First-principles data

LAK on r²SCAN geometries gives an O atom (bonded to 2 Ga and 1 Zn; 3.87 Å from the defect) at an O vacancy holding one H (charge -1; as H on metal; the missing O was bonded to 2 In and 1 Zn; nearest metals In at 1.6 Å, In at 1.8 Å, Zn at 2.2 Å, Zn at 2.6 Å and In at 3.4 Å) in low-density a-InGaZnO$_{4}$ (ρ = 5.24 g/cm³) (remark: such values missed their lab check; a learned potential made the glass; metals trap two of the electrons, and in HSE06 such forms are almost never as stable as charge +1; the sign means little, as η is near 1) a quadrupole coupling C_Q of ¹⁷O of -3.68 MHz.
HSE06 on r²SCAN geometries predicts that an O atom (bonded to 4 Zn; 3.14 Å from the defect) at an O vacancy holding two H (charge +2; as one H on metal and a hydroxyl; the missing O was bonded to 2 In and 1 Ga; nearest metals Ga at 1.7 Å, In at 2.1 Å, Zn at 3.2 Å, In at 3.3 Å and Zn at 3.4 Å) in amorphous phase of In-Ga-Zn-O with 5:1:6 cation stoichiometry (remark: such values missed their lab check; a learned potential made the glass; the sign means little, as η is near 1) has a quadrupole coupling C_Q of ¹⁷O of 2.65 MHz.
LAK on r²SCAN geometries gives an O atom (bonded to 1 In and 3 Zn; 3.62 Å from the defect) at an O vacancy (charge 0; the missing O was bonded to 1 Ga and 3 Zn; nearest metals Zn at 1.5 Å, Zn at 1.6 Å, Zn at 1.9 Å, Ga at 2.6 Å and Zn at 3.1 Å) in amorphous In-Ga-Zn oxide (In:Ga:Zn = 1:3:6) (remark: such values missed their lab check; a learned potential made the glass; includes a lasting rearrangement of the glass) a quadrupole coupling C_Q of ¹⁷O of -1.83 MHz.
r2SCAN predicts that an O atom (bonded to 4 Zn at 1.93 to 2.02 Å) in amorphous phase of In-Ga-Zn-O with 1:1:4 cation stoichiometry (defect-free quenched configuration #1) (remark: such values missed their lab check; a learned potential made the glass) has a quadrupole coupling C_Q of ¹⁷O of -2.67 MHz and a field-gradient asymmetry η of 0.87.
HSE06 on r²SCAN geometries gives an O atom (bonded to 1 In, 1 Ga and 1 Zn at 1.80 to 2.04 Å) in amorphous phase of In-Ga-Zn-O with 3:1:2 cation stoichiometry (defect-free quenched configuration #7) (remark: such values missed their lab check; a learned potential made the glass) a quadrupole coupling C_Q of ¹⁷O of 5.70 MHz.
r2SCAN predicts that an O atom (bonded to 2 In and 1 Zn; 3.71 Å from the defect) at an O vacancy holding one H (charge +1; as H on metal; the missing O was bonded to 2 In and 1 Zn; nearest metals In at 1.9 Å, In at 2.2 Å, Zn at 3.0 Å, Ga at 3.2 Å and In at 3.7 Å) in amorphous phase of In-Ga-Zn-O with 3:1:1 cation stoichiometry (remark: such values missed their lab check; a learned potential made the glass; includes a lasting rearrangement of the glass) has a quadrupole coupling C_Q of ¹⁷O of 4.41 MHz and a field-gradient asymmetry η of 0.57.
HSE06 on r²SCAN geometries predicts that an O atom (bonded to 4 Zn; 3.54 Å from the defect) at an O vacancy holding one H (charge +1; as H on metal; the missing O was bonded to 2 In and 2 Zn; nearest metals Zn at 1.9 Å, In at 2.1 Å, In at 2.3 Å, Zn at 2.9 Å and Zn at 3.5 Å) in non-crystalline In-Zn oxide of metal composition In:Zn = 1:2 (remark: such values missed their lab check; a learned potential made the glass; the sign means little, as η is near 1) has a quadrupole coupling C_Q of ¹⁷O of -0.89 MHz.
HSE06 on r²SCAN geometries predicts that an O atom (bonded to 4 Zn; 2.87 Å from the defect) at interstitial H (charge +1; as a hydroxyl; nearest metals Zn at 2.3 Å, Zn at 2.4 Å, Zn at 2.5 Å, Zn at 2.6 Å and Zn at 2.7 Å) in non-crystalline In-Zn oxide of metal composition In:Zn = 1:3 (remark: such values missed their lab check; a learned potential made the glass) has a quadrupole coupling C_Q of ¹⁷O of 1.49 MHz.
LAK on r²SCAN geometries gives an O atom (bonded to 2 In and 2 Zn at 2.00 to 2.44 Å) in amorphous In-Ga-Zn oxide (In:Ga:Zn = 2:1:1) (defect-free, quenched sample 6) (remark: such values missed their lab check; a learned potential made the glass) a quadrupole coupling C_Q of ¹⁷O of 3.16 MHz.
r²SCAN with semicore states gives an O atom (bonded to 1 Ga and 2 Zn at 1.80 to 1.99 Å) in amorphous phase of In-Ga-Zn-O with 1:4:1 cation stoichiometry (defect-free quenched configuration #2) (remark: such values missed their lab check; a learned potential made the glass) a quadrupole coupling C_Q of ¹⁷O of 3.65 MHz.
HSE06 on r²SCAN geometries predicts that an O atom (bonded to 2 In and 2 Ga; 2.45 Å from the defect) at an O vacancy holding one H (charge -1; as H on metal; the missing O was bonded to 3 In and 1 Ga; nearest metals In at 1.6 Å, In at 1.7 Å, In at 2.5 Å, In at 3.3 Å and In at 3.4 Å) in amorphous phase of In-Ga-Zn-O with 4:1:1 cation stoichiometry (remark: such values missed their lab check; a learned potential made the glass; it may ionize in a larger cell; metals trap two of the electrons, and in HSE06 such forms are almost never as stable as charge +1) has a quadrupole coupling C_Q of ¹⁷O of -2.30 MHz.
HSE06 on r²SCAN geometries gives an O atom (bonded to 1 In and 3 Ga; 3.90 Å from the defect) at an O vacancy (charge 0; the missing O was bonded to 3 In and 1 Ga; nearest metals In at 1.7 Å, In at 2.0 Å, Ga at 2.2 Å, In at 2.7 Å and Ga at 3.3 Å) in amorphous In-Ga oxide (In:Ga = 2:1) (remark: such values missed their lab check; a learned potential made the glass; includes a lasting rearrangement of the glass) a quadrupole coupling C_Q of ¹⁷O of -2.45 MHz.
r2SCAN gives an O atom (bonded to 3 In and 1 Zn; 2.80 Å from the defect) at an O vacancy (charge 0; the missing O was bonded to 3 In and 1 Zn; nearest metals In at 1.7 Å, In at 1.9 Å, Zn at 2.2 Å, In at 2.7 Å and In at 3.5 Å) in amorphous phase of In-Ga-Zn-O with 5:1:3 cation stoichiometry (remark: such values missed their lab check; a learned potential made the glass; the sign means little, as η is near 1) a quadrupole coupling C_Q of ¹⁷O of 1.44 MHz and a field-gradient asymmetry η of 0.96.
r2SCAN predicts that an O atom (bonded to 2 In and 2 Ga at 1.84 to 2.64 Å) in non-crystalline In-Ga oxide of metal composition In:Ga = 1:5 (defect-free quenched configuration #2) (remark: such values missed their lab check; a learned potential made the glass; the sign means little, as η is near 1) has a quadrupole coupling C_Q of ¹⁷O of -2.91 MHz and a field-gradient asymmetry η of 0.93.
LAK on r²SCAN geometries gives an O atom (bonded to 2 Ga and 2 Zn; 3.08 Å from the defect) at an O vacancy holding one H (charge +1; as H on metal; the missing O was bonded to 1 Ga and 3 Zn; nearest metals Zn at 1.5 Å, Zn at 2.1 Å, Zn at 2.1 Å, Ga at 2.4 Å and Zn at 3.4 Å) in non-crystalline Ga-Zn oxide of metal composition Ga:Zn = 1:5 (remark: such values missed their lab check; a learned potential made the glass; the sign means little, as η is near 1) a quadrupole coupling C_Q of ¹⁷O of -2.43 MHz.
r2SCAN predicts that an O atom (bonded to 1 In and 3 Zn; 3.88 Å from the defect) at interstitial H (charge -1; as a hydroxyl; nearest metals Ga at 2.4 Å, Zn at 2.4 Å, Zn at 2.6 Å, Zn at 2.7 Å and Zn at 2.9 Å) in amorphous phase of In-Ga-Zn-O with 2:1:2 cation stoichiometry (remark: such values missed their lab check; a learned potential made the glass; metals trap two of the electrons, and in HSE06 such forms are almost never as stable as charge +1; includes a lasting rearrangement of the glass) has a quadrupole coupling C_Q of ¹⁷O of -2.49 MHz and a field-gradient asymmetry η of 0.15.